Ag2POF5 (Imm2) by r²SCAN+D3(BJ) -> average electron effective mass 0.58 m_0
Na8SeO3 (Pm-3m) by LDA -> average electron effective mass 0.27 m_0
CdHfN2 (R-3m) by HSE06 -> average electron effective mass 0.23 m_0
Ga2ScAsS3 (Cm) by PBEsol -> average electron effective mass 0.39 m_0
Ag3TaSe4 (P-43m) by r2SCAN (remark: doubtful) -> average electron effective mass 0.56 m_0
Sc2GaAl2N5 (I-4m2) by TM -> average electron effective mass 0.44 m_0
Ge3N2O3 (Cmcm) by PBEsol -> average electron effective mass 0.21 m_0
Pb3ZnSTe3 (R3m) by mTASK -> average electron effective mass 0.16 m_0